transition-state theory on optB88-vdW//r2SCAN+rVV10 run on amorphous SiO2 with 4.1 OH/nm², PCl3 adsorbed, cell footprint 1.45 nm² (remark: not checked against measurements; one patch of a glass that a learned potential made; the slab has a lower form) finished: Arrhenius activation energy of molecular desorption at 250 °C = 0.71 eV, base-10 logarithm of the rate constant for desorption of the intact molecule in s⁻¹ at 150 °C = 7.5, base-10 logarithm of the rate constant for desorption of the intact molecule in s⁻¹ at 250 °C = 9.1, base-10 logarithm of the rate constant for desorption of the intact molecule in s⁻¹ at 350 °C = 10.2, base-10 logarithm of the rate constant for desorption of the intact molecule in s⁻¹ at 450 °C = 10.9